First-principles data

V2N (No. 162), Mn in solid solution, rich limits from the elemental reference phases or the onset of spontaneous vacancy formation, neglecting secondary compound phases
functional: r2SCAN
remark: this method missed its lab check
equilibrium activation energy of diffusion by V vacancies, from its most stable site (V-rich): 5.10 eV
equilibrium activation energy of diffusion by V vacancies, from its most stable site (N-rich): 3.45 eV